DFT results

We ran DFT (r2SCAN) on AuGa26As27 in F-43m, no. 216 and found that its shear modulus is 38 GPa and its E is 96 GPa.
We ran the study of doping limits (r²SCAN, against HSE06's band edges) on perovskite PrGaO3 and found that its n-type Fermi-level limit below EC is 1.04 eV and its p-type pinning energy relative to the VBM is 1.14 eV.
When a Zr4CoAg(210) slab in P4/mcc, no. 124 (spin polarisation off) is calculated with DFT (r2SCAN), the specific surface energy is 1.55 J m-2.
We ran DFT (r2SCAN) on HfMn6GaSn5 in P-6m2, no. 187 and found that its bulk modulus is 69 GPa.